{"compound": "gas-phase ligand exchange Sn(N(CH3)2)4 + AlH3 → SnH(N(CH3)2)3 + AlH2(N(CH3)2)", "method": "collision theory for hard spheres 5 Å across", "remark": "not checked against measurements; no saddle was found, and the real rate may be far lower; the pair may be trapped as a complex", "upper bound on log10(k∞/cm³ molecule⁻¹ s⁻¹) at 100 °C": -9.4, "upper bound on log10(k∞/cm³ molecule⁻¹ s⁻¹) at 200 °C": -9.3, "upper bound on log10(k∞/cm³ molecule⁻¹ s⁻¹) at 300 °C": -9.3, "upper bound on log10(k∞/cm³ molecule⁻¹ s⁻¹) at 400 °C": -9.2}
{"compound": "gas-phase abstraction Pt(CH3)3Cp + OH → Pt(CH2)(CH3)2Cp + H2O", "method": "collision theory for hard spheres 5 Å across", "remark": "not checked against measurements; no saddle was found, and the real rate may be far lower", "upper bound on log10(k∞/cm³ molecule⁻¹ s⁻¹) at 100 °C": -9.3, "upper bound on log10(k∞/cm³ molecule⁻¹ s⁻¹) at 200 °C": -9.2, "upper bound on log10(k∞/cm³ molecule⁻¹ s⁻¹) at 300 °C": -9.2, "upper bound on log10(k∞/cm³ molecule⁻¹ s⁻¹) at 400 °C": -9.1}
{"compound": "gas-phase abstraction from SiH2(CH3)2 by atomic bromine to form SiH(CH3)2 and HBr", "method": "collision-limit rate theory on r2SCAN-D4//ωB97X-D3(BJ)", "remark": "no saddle was found, and the real rate may be far lower", "upper bound on log10(k∞/cm³ molecule⁻¹ s⁻¹) at 100 °C": -9.5, "upper bound on log10(k∞/cm³ molecule⁻¹ s⁻¹) at 200 °C": -9.4, "upper bound on log10(k∞/cm³ molecule⁻¹ s⁻¹) at 300 °C": -9.4, "upper bound on log10(k∞/cm³ molecule⁻¹ s⁻¹) at 400 °C": -9.3}
{"compound": "the gas-phase ligand exchange ZrF4 + BH3 → ZrHF3 + BH2F", "method": "collision-limit rate theory on r2SCAN-D4//ωB97X-D3(BJ)", "remark": "not checked against measurements; no saddle was found, and the real rate may be far lower", "upper bound on log10(k∞/cm³ molecule⁻¹ s⁻¹) at 100 °C": -18.7, "upper bound on log10(k∞/cm³ molecule⁻¹ s⁻¹) at 200 °C": -16.4, "upper bound on log10(k∞/cm³ molecule⁻¹ s⁻¹) at 300 °C": -14.9, "upper bound on log10(k∞/cm³ molecule⁻¹ s⁻¹) at 400 °C": -13.9}